DFT results

* amorphous InGaZnO₄ with a low mass density of 4.75 g cm⁻³, O atom (bonded to 1 In, 1 Ga and 2 Zn; 2.60 Å from the defect) at an O vacancy holding two H (charge +2; as one H on metal and a hydroxyl; the missing O was bonded to 2 In, 1 Ga and 1 Zn; nearest metals Ga at 1.9 Å, In at 2.2 Å, In at 2.6 Å, Zn at 2.6 Å and Zn at 3.5 Å): HSE06 on r²SCAN geometries (remark: such values missed their lab check; a learned potential made the glass; the sign means little, as η is near 1) oxygen-17 quadrupolar coupling C_Q -2.54 MHz
* amorphous 1:2:1 indium-gallium-zinc oxide, O atom (bonded to 1 In, 2 Ga and 1 Zn at 1.85 to 2.42 Å), quenched structure 4, no defects: HSE06 on r²SCAN geometries (remark: such values missed their lab check; a learned potential made the glass) oxygen-17 quadrupolar coupling C_Q -3.59 MHz